Computed values

Y2MnFeO6 [Fm-3m] / PET-OMat-S (machine-learned potential) (remark: without LO-TO splitting) / highest-frequency Γ mode without LO–TO splitting: 731 cm^-1
Ag3SbO4 [P-43n] / SevenNet-l3i5 (machine-learned potential) (remark: without LO-TO splitting) / highest-frequency Γ mode without LO–TO splitting: 608 cm^-1